Simulation summary

r²SCAN on HSE06 geometries predicts that a Li–Na defect pair (Li(Mg)–Na(Mg)) in rock-salt magnesium monoxide (charge 0, spin 1, about C2v symmetry, nucleus: Na with 6 O at 2.20 to 2.27 Å, part of the defect, 2.27 Å from the atom with the most spin) (remark: HSE06, which gave the structure, may spread the hole too far) has a ²³Na nuclear quadrupole coupling constant of -1.93 MHz and a Voronoi spin population of the atom of 0.000 electrons.

DD-PBE0 on HSE06 geometries gives a substitutional Na impurity at the Ga site in ZB gallium monoarsenide (charge -1, spin 1/2, about C3v symmetry, nucleus: Na with 4 As at 2.65 to 2.68 Å, part of the defect, 2.68 Å from the atom with the most spin) a ²³Na nuclear quadrupole coupling constant of 0.79 MHz and a Voronoi spin population of the atom of 0.060 electrons.

r²SCAN on HSE06 geometries predicts that a B–Na defect pair (B(Si)–Na(i)) in α-quartz silicon(IV) oxide (P3_221, no. 154) (charge -1, spin 1/2, about C1 symmetry, nucleus: Na with 6 O at 2.14 to 2.49 Å, part of the defect, 3.02 Å from the atom with the most spin) (remark: this charge is never the stable one) has a ²³Na nuclear quadrupole coupling constant of -5.26 MHz and a Voronoi spin population of the atom of 0.004 electrons.

DD-PBE0 on HSE06 geometries predicts that a Na–vacancy defect pair (Na(Zn)–v(O)) in wurtzite zinc monoxide (charge 0, spin 1/2, about Cs symmetry, nucleus: Na with 3 O at 2.16 to 2.18 Å, part of the defect, 3.27 Å from the atom with the most spin) (remark: this charge is never the stable one) has a ²³Na nuclear quadrupole coupling constant of 5.36 MHz and a Voronoi spin population of the atom of 0.093 electrons.

DD-PBE0 on HSE06 geometries gives a Na–Na defect pair (Na(Sr)–Na(Sr)) in antiferrodistortive strontium titanium trioxide (charge -1, spin 1/2, about C1 symmetry, nucleus: Na with 8 O at 2.54 to 2.85 Å, part of the defect, 2.83 Å from the atom with the most spin) (remark: this charge is never the stable one; some of the distortion may be the host's own) a ²³Na nuclear quadrupole coupling constant of 0.72 MHz and a Voronoi spin population of the atom of -0.001 electrons.